DFT results

According to r2SCAN, mode I cleavage on (101) in TiAl (titanium aluminide) (space group P4/mmm) (L1_0 structure, cleaved at an interlayer spacing of 1.42 Å, mixed Ti-Al termination on both surfaces) (remark: r2SCAN probably overstates the clean faces' magnetism) has a cohesive stress at a rigid separation of 0.15 Å of 12.1 GPa, a cohesive stress at a rigid separation of 0.3 Å of 19.8 GPa, a cohesive stress at a rigid separation of 0.45 Å of 22.2 GPa, a cohesive stress at a rigid separation of 0.6 Å of 24.5 GPa, a cohesive stress at a rigid separation of 0.69 Å of 24.9 GPa and a cohesive stress at a rigid separation of 0.8 Å of 24.5 GPa.

According to r2SCAN, mode I cleavage on (001) in IrSi (iridium monosilicide) (space group Pnma) (MnP structure, setting with c > a > b, interlayer spacing 0.79 Å at the cut, Si termination on both surfaces) (remark: r2SCAN probably overstates the clean faces' magnetism) has a cohesive stress at a rigid separation of 1.05 Å of 26.5 GPa, a cohesive stress at a rigid separation of 1.4 Å of 18.4 GPa, a cohesive stress at a rigid separation of 1.9 Å of 9.66 GPa, a cohesive stress at a rigid separation of 2.6 Å of 3.51 GPa and a cohesive stress at a rigid separation of 3.6 Å of 0.91 GPa.